Calculated properties

PBEsol run on Au₂Ni₃ (I4/mmm), at 3 GPa finished: near-Fermi-level density of states (DOS, window half-width ≈ 0.2 eV) = 1.190 states/eV per atom, degree of spin polarisation around EF = -50.56 %, maximum atom-resolved spin moment = 0.515 μB
r2SCAN run on WPtNi (I4mm) finished: near-Fermi-level density of states (DOS, window half-width ≈ 0.2 eV) = 0.853 states/eV per atom, mean magnitude of the group velocity on the Fermi surface = 3.819 10⁵ m/s, orientationally averaged unscreened plasma frequency = 5.782 eV, Drude ħω_p (ab-plane component) = 6.297 eV, c-axis unscreened plasma energy = 4.582 eV, bulk resistivity × MFP, directional mean = 7.286 10⁻¹⁶ Ω m²
optB88-vdW run on ordered In₂Se₂.₅S₀.₅ (Cm) finished: CBM effective mass = 0.32 m0
r2SCAN run on Ir5CuAl4 (P4/mmm) finished: ΔHf = -0.8 eV per atom
r2SCAN run on YNiHgGe2 (I-4m2), +0.75% biaxial strain in the (001) plane finished: strain perpendicular to the (001) plane = -0.759 %
PBEsol run on Ti4Si3C (Pm-3m) finished: near-Fermi-level density of states (DOS, window half-width ≈ 0.4 eV) = 0.322 states/eV per atom, Voigt–Reuss–Hill shear modulus = 49.08 GPa, polycrystalline Young's modulus (Hill) = 131.9 GPa, maximum zone-centre vibrational frequency of the computational cell = 472.9 cm⁻¹, Hill-averaged Poisson ratio = 0.343, speed of sound (longitudinal, polycrystalline) = 7.065 km s⁻¹
PBEsol run on Pd10CoNi (I4/mmm) finished: net magnetic moment μ = 0.5 Bohr magnetons per atom
PBEsol run on CaZnSe2 (R-3m) finished: harmonic average of the effective mass of holes over crystal directions = 0.323 m0, Voigt–Reuss–Hill shear modulus = 22.81 GPa, polycrystalline Young's modulus (Hill) = 61.22 GPa, c11 = 97.45 GPa, c12 = 53.69 GPa